Calculated properties

At the WC level, PtCu3 (No. 166) shows a computed band-gap energy of 0.00 eV. Experiment gives PtCu3 (disordered fcc (A1), Fm-3m) a band gap of 0 eV (metallic, no gap).
At the rSCAN level, TiGe (No. 216) shows a computed band-gap energy of 0.41 eV.